Simulation summary

PrAgPb [P63mc] by r²SCAN → reflectivity at 450 nm 48 %, reflectivity at 550 nm 54 %, reflectivity at 633 nm 56 %, reflectivity at 650 nm 57 %
orthorhombic Pb(SCN)Cl [Pnma] by r²SCAN → principal component of the electric field gradient at the chlorine site -3.61 ×10²¹ V/m², EFG asymmetry parameter η at the Cl site 0.20, Cl quadrupolar coupling constant C<sub>Q</sub> (absolute value) 7.13 MHz, highest NQR transition frequency for Cl 3.59 MHz
orthorhombic Y<sub>12</sub>Co<sub>5</sub>Te [Immm] by r²SCAN → atomic volume 25.1 Å3/atom
hexagonal Zr<sub>3</sub>AuC<sub>2</sub> [P6<sub>3</sub>/mmc] by r²SCAN → electronic density of states at the Fermi level N(E<sub>F</sub>) 0.52 per eV per atom
cubic Cs<sub>4</sub>CdU<sub>3</sub>O<sub>12</sub> [Im-3m] by r²SCAN → calculated energy gap including spin-orbit interaction 1.59 eV
tetragonal Hf<sub>2</sub>Ru<sub>5</sub>B<sub>2</sub>As [P4/mbm] by r²SCAN → principal component of the electric field gradient at the hafnium site 13.2 ×10²¹ V/m², EFG asymmetry parameter η at the Hf site 0.65, Hf quadrupolar coupling constant C<sub>Q</sub> (absolute value) 1076 MHz, highest NQR transition frequency for Hf 220 MHz, principal component of the electric field gradient at the boron site -0.17 ×10²¹ V/m², EFG asymmetry parameter η at the B site 0.39
CaAg2F8 [P4/mcc] by r²SCAN → m*<sub>DOS</sub> (electrons) 2.5 m₀, effective density of states at the conduction band edge at room temperature 1e+20 cm⁻³, energy offset of the second conduction band from the first 0.10 eV, hole effective mass m<sub>p</sub>* 3.6 m₀, hole DOS effective mass 4.0 m₀, effective DOS N<sub>v</sub> (T = 300 K) 2e+20 cm⁻³
CuPtO2 [Pmna] by r²SCAN+U → antiferromagnetic-to-paramagnetic transition temperature 62 K, T<sub>MF</sub> 85 K, Weiss temperature θ<sub>W</sub> -85 K, magnon bandwidth 44 meV, maximum magnon velocity 16 km/s
triclinic C<sub>10</sub>H<sub>13</sub>CuN<sub>3</sub>O<sub>6</sub> [P-1] by r²SCAN+rVV10 shifted to the HSE06 gap → refractive index extrapolated to infinite wavelength 1.73, high-frequency dielectric constant ε<sub>∞</sub> 3.00, index of refraction at 589 nm 1.77, long-wavelength Δn 0.407, 589 nm birefringence 0.461, Abbe coefficient 25
tetragonal Ni<sub>2</sub>PtCu<sub>5</sub> [I4/mmm] by r²SCAN → density of states at the Fermi level with spin-orbit coupling 0.53 per eV per atom, cohesive energy with SOC 4.24 eV/atom
hexagonal BaPd<sub>3</sub>Si<sub>2</sub> [P6/mmm] by r²SCAN → electronic density of states at the Fermi level N(E<sub>F</sub>) 0.59 per eV per atom
orthorhombic Ca<sub>5</sub>Rh [Pnma] by r²SCAN → formation energy -0.21 eV/atom
trigonal Tl<sub>6</sub>SeS<sub>2</sub> [P31m] by r²SCAN+rVV10 → E(VB) − E(VB−1) 0.00 eV
trigonal FeBPO<sub>4</sub>(OH)<sub>2</sub> [P3<sub>2</sub>21] by r²SCAN+U → per-atom electron population of the occupied Fe(3d) states 6.2, centroid of the occupied Fe 3d PDOS (E<sub>VBM</sub> = 0) -3.32 eV, per-atom electron population of the occupied H(1s) states 0.3, centroid of the occupied H 1s PDOS (E<sub>VBM</sub> = 0) -8.61 eV, per-atom electron population of the occupied B(2p) states 1.1, centroid of the occupied B 2p PDOS (E<sub>VBM</sub> = 0) -8.33 eV
monoclinic KNbOCl<sub>4</sub> [C2] by r²SCAN+rVV10 → per-atom electron population of the occupied K(3p) states 6.0, centroid of the occupied K 3p PDOS (E<sub>VBM</sub> = 0) -11.18 eV, per-atom electron population of the occupied Nb(4d) states 2.8, centroid of the occupied Nb 4d PDOS (E<sub>VBM</sub> = 0) -2.91 eV, per-atom electron population of the occupied O(2p) states 4.7, centroid of the occupied O 2p PDOS (E<sub>VBM</sub> = 0) -2.60 eV
Cu3Au8In2 [Cmmm] by r²SCAN → lightness (L*) 86, CIE 1976 a* coordinate 6, b* value 10, C* value in CIELAB color space 12